First-principles data

## LaYTa2O8 (C2, No. 5), substitutional Zr on the Y site, 1 in 4
DFT-PBE results
lattice constant a: 7.118 Å
b: 11.26 Å
unit-cell parameter c: 5.135 Å
doped-site bond distance d_avg, averaged over the 8 nearest neighbours: 2.330 Å
per-atom volume change ΔV/V0: -1.138 %